DFT results

Q: What does r2SCAN give for an O atom (bonded to 2 Ga and 1 Zn; to 1 In, 2 Ga and 1 Zn without the defect; 3.00 Å from the defect) at interstitial H (charge +1; as a hydroxyl; nearest metals Ga at 2.5 Å, In at 2.6 Å, In at 2.7 Å, In at 2.9 Å and Ga at 2.9 Å) in amorphous InGaZnO4 (remark: such values missed their lab check; a learned potential made the glass; includes a lasting rearrangement of the glass)?
A: The quadrupole coupling C_Q of ¹⁷O is 4.54 MHz and the field-gradient asymmetry η is 0.83.